First-principles data

* beta-Si3N4 (P63/m), vacancy of Si, charge -2, on the N site with 3 Si at 1.73 Å, atom: N with 2 Si at 1.62 to 1.63 Å, 1.9 Å from the defect: PBEsol ΔSCF on r2SCAN geometries (remark: such values missed their lab check) N 1s XPS chemical shift vs. the equivalent site in the defect-free crystal -3.42 eV, N 1s core-level shift with respect to the site-averaged pristine bulk value -3.33 eV
* (101) surface of α-cristobalite SiO2 with a single-silanol density of 4.9 nm⁻², N atom (in C8H24N4Ta; bonded to 2 C and Ta; accepting an H bond from O; one of 4 alike) of the adsorbed product of the step O-H* + Ta(NMe2)5 → O-Ta(NMe2)4* + HNMe2, at a coverage of 0.61/nm²: r2SCAN ΔSCF on r2SCAN+rVV10 geometries (remark: not checked against measurements; the product may have lower forms) core-level N 1s binding-energy shift (relative to N bonded to 2 C and Ta in gaseous Ta(NMe2)5, the mean over its unlike such atoms) 0.69 eV, initial-state part of the N 1s shift (relative to N bonded to 2 C and Ta in gaseous Ta(NMe2)5, the mean over its unlike such atoms) 1.20 eV, final-state (screening) part of the N 1s shift (relative to N bonded to 2 C and Ta in gaseous Ta(NMe2)5, the mean over its unlike such atoms) -0.51 eV
* clean monoclinic HfO2(-111) surface, N atom (in C3H10NSi; bonded to H and Si, and to Hf of the surface) of reacted SiMe3(NHSiMe3) (split into C3H9Si (on O) and C3H10NSi (on Hf)), at a coverage of 0.76/nm²: HSE06 ΔSCF on r2SCAN+rVV10 geometries (remark: not checked against measurements; other products may be lower) core-level N 1s binding-energy shift (relative to N bonded to H and 2 Si in gaseous SiMe3(NHSiMe3)) -1.42 eV